DFT results

Ga3Al2P3Sb2 in Cm, S substituting for P (site 2 of 2), 1 in 9
functional: HSE
theoretical widest gap in the density of states around E$_{F}$: 0.669 eV
theoretical energy gap between occupied and unoccupied states: 0.000 eV

Ag$_{2}$Ga$_{3}$Al$_{6}$ intermetallic in R$\bar{3}$m, No. 166, Hg$_{Ga}$ (site 1 of 2), 1/12 substitution
functional: GGA-PBEsol
energy of substitution: 0.34 eV

titanium ruthenium boride (Ti$_{2}$RuB$_{2}$) in P4/mbm, No. 127
functional: r2SCAN+rVV10
formation energy: -0.98 eV/atom

At2 Cd1 in R$\bar{3}$m, No. 166, freestanding sheet, 1-layer
functional: rVV10
energy of cleavage: 0.29 J/m2